formula	symmetry	system	method	remark	result
GaN:Mg (P6_3mc, N_Mg = 9.2×10²⁰ cm⁻³, substitutional on 2.08% of the Ga sublattice)	-	non-SOC calculation, ordered array of neutral impurities, host at its undoped r2SCAN lattice constants	TASK on r2SCAN geometries	the same calculation in HSE06 missed its lab check	optical effective mass along c (undoped host with as many holes in rigid bands) 1.43 m_e; optical effective mass perpendicular to c (undoped host with as many holes in rigid bands) 1.40 m_e
(-111)-oriented monoclinic HfO2 after surface hydroxylation (2.3 × 10¹⁴ terminal and 2.3 × 10¹⁴ bridging OH groups/cm²)	-	surface Hf atom (bonded to 6 O, and to S of the adsorbate; 1.8 Å below the adsorbate-free surface's top heavy atom) beside intact adsorbed EtSH, θ = 0.76 nm⁻²	HSE06 ΔSCF on r2SCAN+rVV10 geometries	its lab check passed, but had no case like this; its calibration, in a metal, may not carry over; less sure for a transition metal in a compound	core-level Hf 4f7/2 binding energy (from the vacuum level of the adsorbate-free surface, calibrated to one measured line) 21.43 eV
vacancy-compensated Dy-doped Pca2₁ ZrO2, Dy on 18.8% of cation sites and vacancies on 4.69% of O sites	-	cell and ions relaxed to zero stress, single Zr26Dy6O61 SQS cell, single-domain state, 1 along the long axis, 3 along P measured from the fluorite phase	r2SCAN+rVV10	not checked against measurements; the polar phase is strongly distorted; a more distorted form of the stress-free polar phase is lower	piezoelectric constant d33 -0.9 pm/V; piezoelectric constant d31 3.9 pm/V; piezoelectric constant d32 -1.9 pm/V; piezoelectric constant d15 4.7 pm/V; piezoelectric constant d24 13.2 pm/V; piezoelectric constant d33,f of a clamped film (along c) -0.58 pm/V
*SiIN(CH3)2 → *N(CH3)2 + *SiI on the Si-terminated (111) facet of C54-TiSi2	-	-	harmonic transition-state theory on RPBE//rev-vdW-DF2	a lower minimum than the products' lies just after the saddle	log10 of the backward rate constant in s⁻¹ (300 °C, per site at unit coverages) 10.2
amorphous In-Ga oxide (In:Ga = 1:1)	-	Ga atom (bonded to 5 O; 3.19 Å from the defect) at an O vacancy holding two H (charge 0; as two H on metals; the missing O was bonded to 2 In and 1 Ga; nearest metals Ga at 1.9 Å, In at 2.1 Å, In at 2.2 Å, Ga at 3.6 Å and In at 3.7 Å)	DFT (r2SCAN)	such values missed their lab check; a learned potential made the glass	quadrupole coupling C_Q of ⁷¹Ga 10.3 MHz; field-gradient asymmetry η 0.41
amorphous In-Ga-Zn oxide (In:Ga:Zn = 1:3:6)	-	In atom (neighbours O at 2.09, 2.09, 2.20, 2.21, 2.24 and 2.33 Å; nearest metal Ga at 3.07 Å; 4.95 Å from the defect) at an O vacancy (charge +1; the missing O was bonded to 1 Ga and 2 Zn; nearest metals Zn at 1.6 Å, Ga at 1.8 Å, Zn at 2.4 Å, Zn at 2.6 Å and Ga at 2.8 Å)	DFT (r2SCAN)	a learned potential made the glass; this form is never the stable one in HSE06	net s spin on the atom (in its PAW sphere) 0.001 electrons; net p spin on the atom (in its PAW sphere) 0.001 electrons; net d spin on the atom (in its PAW sphere) 0.001 electrons
dissociative electron ionisation of an isolated SiHF2I molecule giving neutral SiF2I, H⁺ and 2 outgoing electrons	-	-	CCSD(T)//ωB97X-D3(BJ)	not checked against measurements	thermochemical threshold energy at 0 K 17.59 eV
Ni(111) with adsorbed CH3NHCHCH2	-	-	optB88-vdW//rev-vdW-DF2	the same calculation in rev-vdW-DF2 missed its lab check on binding energies	harmonic free energy of adsorption at 10 Pa (200 °C) -0.15 eV; harmonic free energy of adsorption at 10 Pa (300 °C) 0.13 eV; harmonic free energy of adsorption at 10 Pa (400 °C) 0.41 eV
amorphous In-Zn mixed oxide with a molar In-to-Zn ratio of 1:5	-	Zn atom (bonded to 4 O; 3.62 Å from the defect) at an O vacancy holding one H (charge -1; as H on metal; the missing O was bonded to 3 In; nearest metals In at 2.1 Å, In at 2.1 Å, In at 2.3 Å, In at 3.5 Å and Zn at 3.5 Å)	LAK on r2SCAN geometries	such values missed their lab check; a learned potential made the glass; it may ionize in a larger cell; metals trap two of the electrons, and in HSE06 such forms are almost never as stable as charge +1	quadrupole coupling C_Q of ⁶⁷Zn -15.8 MHz
substitutional Al on the Ti site in the TiN(001)/m-HfO2(010)/TiN(001) MIM stack, O-rich by 7.5 per nm²	-	at interface 1, in the electrode monolayer next to the oxide, with 5 N–defect and 1 O–defect bonds, 9.4×10¹³ cm⁻²	hybrid DFT (HSE06)	one site in one model; far spins add noise; a hybrid's energy for a metal is a doubtful reference; not checked against measurements	formation energy at the electrode's Fermi level (against fcc Al and hcp Ti) 1.51 eV
wurtzite Al0.75Sc0.25N with 8.33% Ca and 8.33% Hf on the cation sublattice	-	σ = 0, monodomain, single SQS configuration, Al28Sc12Hf4Ca4N48	r2SCAN+rVV10	-	clamped-ion piezoelectric constant e33 -0.48 C/m²; internal-strain part of the piezoelectric constant e33 3.10 C/m²; clamped-ion elastic constant C33 348 GPa
IGZO	P2/m	complex of silicon on the gallium site and the oxygen vacancy, +1 charge state, Ga and Zn arranged in ordered rows, O site with distances O–Ga 1.88–2.15 Å (×2) and O–Zn 1.97 Å (×2)	DFT (r2SCAN)	such values missed their lab check	initial-state O 1s binding-energy shift from the perfect crystal (mean over 2 atoms 3.4 Å from the defect's centre, the higher in value of 2 sorts there) 0.48 eV; initial-state O 1s binding-energy shift from the perfect crystal (mean over 3 atoms 4.1 Å from the defect's centre) 0.23 eV
RhCl adsorbed on Rh(111) with an O precoverage of 9.9 nm⁻²	-	slab area 1.01 × 10⁻¹⁴ cm² per cell	rev-vdW-DF2	the layer rearranges into a higher form than its reference, and a lower one may exist; the search may have missed a lower arrangement of the layer	shortest bond from adsorbate Rh to surface Rh 2.42 Å; shortest bond from adsorbate Cl to surface Rh 2.43 Å; Rh-Cl bond length within the adsorbate 2.32 Å
rutile TiO2	-	(101) film strained 50% of the way to the lattice of RuO2, space group P21/c, the ideal rutile cell's axes, single domain at 0 K and fixed strain	DFT-PBEsol	the same calculation in r2SCAN+rVV10 missed its lab check; functionals disagree over twofold along one direction; undoped rutile TiO2 comes out much too soft	lowest principal static permittivity 265; middle principal static permittivity 345; highest principal static permittivity 810
Me-amd adsorbed on Ru(0001) precovered with 9.8 O per nm²	-	1.02 nm² cell, Me-amd: N,N'-dimethylacetamidinate	rev-vdW-DF2	this method missed its lab check on clean surfaces	formation energy (against CH4(g), NH3(g) and H2(g)) 2.95 eV; change in adsorption energy from the clean surface (positive if weaker) 0.42 eV
the aqueous cleavage of the Si-N bond of Si(NH2)3-NH2 (a cluster model of silicon nitride) by HF with HCl	-	3 further explicit waters, etchant at 1 mol/L, its parts already together, associative path	r2SCAN-D4/SMD//B3LYP-D4	this method missed its lab check; the change with temperature is unreliable; ωB97M-V's Si-N barriers are far below those from measured etch rates	log10 of the Eyring rate per bond in s⁻¹ (80 °C, 1 mol/L of preassociated etchant) 6.6
C49 zirconium disilicide	-	r²SCAN geometry, c < a < b setting	r2SCAN + Boltzmann transport with a constant relaxation time	this method missed its lab check on Hall coefficients for a constant mean free path; a component's sign depends on the scattering that is assumed; so anisotropic that a polycrystal's value can lie far from the mean	ordinary weak-field Hall coefficient at 295 K (negative if electron-like) (field along a) -15.4 ×10⁻¹⁰ m³/C; ordinary weak-field Hall coefficient at 295 K (negative if electron-like) (field along b) -1.35 ×10⁻¹⁰ m³/C; ordinary weak-field Hall coefficient at 295 K (negative if electron-like) (field along c) -19.4 ×10⁻¹⁰ m³/C; ordinary weak-field Hall coefficient at 295 K (negative if electron-like) (averaged over directions) -12.1 ×10⁻¹⁰ m³/C
gas-phase ligand-exchange reaction TaF5 + SiH2Cl2 → TaClF4 + SiH2ClF	-	-	PBE0-D3(BJ)//ωB97X-D3(BJ)	not checked against measurements	activation enthalpy at 298 K (from separated reactants, singlet path) 35.7 kJ/mol
gas-phase protolysis TiCpCl3 + HCOOH → Ti(HCOO)CpCl2 + HCl	-	-	ωB97X-D3(BJ)	-	reaction entropy at 298 K and 1 bar -33.2 J/(mol K); zero-point contribution to the reaction enthalpy -12.2 kJ/mol
amorphous In-Ga-Zn oxide (In:Ga:Zn = 2:1:1)	-	In atom (bonded to 5 O at 2.02 to 2.40 Å), defect-free, quenched sample 7	DFT (r2SCAN)	such values missed their lab check, which had only other elements; a learned potential made the glass	quadrupole coupling C_Q of ¹¹⁵In -345 MHz; field-gradient asymmetry η 0.45
La2MgNi2	P4/mbm	r2SCAN structure	r2SCAN + Boltzmann transport with a constant mean free path	this method missed its lab check	apparent carrier density from the size of the mean Hall coefficient at 295 K 4.78 ×10²² cm⁻³; Hall mobility at 295 K per nm of mean free path 0.753 cm²/(V s)
bare W(110)	-	reaction [C6H17NSi2]H* + Hf(NMe2)4 → [C6H17NSi2]Hf(NMe2)3* + HNMe2 (Hf(NMe2)4 = tetrakis(dimethylamido)hafnium) at a full inhibitor layer of hexamethyldisilazane (bound by SiMe3(NHSiMe3) → Si2C6H18N* + ½ H2; 2.0 per nm²), 1.48 nm² cell	optB88-vdW//r2SCAN+rVV10	not checked against measurements	transition-state energy (relative to the separated reactants) -0.03 eV; activation barrier (from the adsorbed state) 0.76 eV; reaction energy (from the separated reactants to the adsorbed products) -0.91 eV; reaction energy (from the separated reactants to the separated products) -0.72 eV
silica	-	struck Si lattice atom, low-quartz structure, supercell of 180 atoms at 0 K, struck atom bound to 4 O and launched along [0.5 0.5 -1 -0.51], 36° from the vector to one of them, O at forward distance 3.4 Å and lateral offset 0.7 Å	r2SCAN molecular dynamics	this method missed its lab check in oxides; from the kinematics of one head-on collision with a free atom	minimum Xe ion energy to give the threshold recoil (for any lasting damage) 64.4 eV; minimum electron energy to give the threshold recoil (for any lasting damage) 355 keV
decomposition of surface-bound CH4 to surface-bound CH3 and H on Ir(111) with 5.8 coadsorbed I atoms per nm²	-	slab area 1.03 × 10⁻¹⁴ cm² per cell	RPBE//rev-vdW-DF2	not checked against measurements	reaction energy (each species adsorbed separately) 0.56 eV